Calculated properties

AuPb4Pd (I422), under biaxial strain of +1.2% in the (001) plane by PET-MAD-S 1.6 (machine-learned potential) => volume 25.2 Å³/atom
W2Mo2S3Se5 (Cm), +2% biaxial strain in the (100) plane by PBE+D3(BJ) => hole mass (harmonic mean over directions) 0.731 m_e, energy relative to the unstrained cell 10.92 meV/atom, mean in-plane stress, positive in tension 4.622 GPa